r2SCAN+rVV10 run on polar o-Hf₀.₂₅Zr₀.₇₅O₂ with 12.5% of the cations replaced by La and 3.12% of the O sites left vacant as compensation, fully relaxed, single Zr₂₁Hf₇La₄O₆₂ SQS (remark: the polar phase is strongly distorted) finished: mean Born effective charge on La atoms = 4.25 e, mean Born effective charge on Zr atoms = 5.33 e, mean Born effective charge on Hf atoms = 5.22 e, mean Born effective charge on O atoms = -2.67 e